Ge4SiC (I-4m2), Sb substituting for Ge (Sb_Ge) (next to 2 C and 2 Ge), 1 in 20 by PBEsol+D3(BJ) => density of states within about 0.4 eV of the Fermi level 0.155 states/eV per atom
indium tin bismuth antimonide (In2Sn2BiSb) (Pm) by rVV10 => density of states within about 0.4 eV of the Fermi level 0.441 states/eV per atom